With DD-RSH-CAM, we obtain for Pb on Sb's site in stibnite Sb2S3 (Pnma) (on the 4c site with 6 S neighbours at a mean 2.84 Å) (remark: this method missed its lab check) a highest stable charge q of 1 e and a lowest stable charge state q of -1 e.
With DD-RSH-CAM, we obtain for the P(Mg) defect in tetragonal ordered Mg0.5Zn0.5Se (P-4m2, tetragonal) (ordered phase of the alloy) a highest stable charge q of 3 e and a lowest stable charge state q of -1 e.
With r²SCAN+rVV10 with HSE06 band edges, we obtain for interstitial Zn in Al2SbAs (P-4m2) (an ordered alloy) (remark: a further charge may be stable; a lower state may be missing) a highest stable charge q of 2 e and a lowest stable charge state q of 0.00 e.
Calculations on the Mg(Ga) defect in cubic ordered Ga0.875Al0.125As (F-43m, cubic) (ordered alloy, 24g site, CN = 4 (As), mean bond 2.46 Å) with HSE06 (remark: not checked against measurements) yield a highest stable charge q of 0.00 e and a lowest stable charge state q of -1 e.